| crystal | symmetry | system | theory | largest local d moment surviving at long times in the paramagnet [μB] | instantaneous d-shell moment (maximum over sites) [μB] | quasiparticle mass enhancement |
|---|---|---|---|---|---|---|
| orthorhombic Sr2Ni2Al | Immm, orthorhombic | - | PBEsol+DMFT | 0.043 | 0.908 | 1.164 |
| NiPt5Cu4 | P4/mmm | - | PBEsol+DMFT | 0.455 | 1.075 | 1.257 |
| monoclinic Ge2MoTe4 | C2/m, monoclinic | - | PBEsol+DMFT | 0.327 | 1.849 | 1.195 |
| A15 niobium-tin | Pm-3n, cubic | biaxially strained by -1% in the (110) plane | PBEsol+DMFT | 0.180 | 1.746 | 1.130 |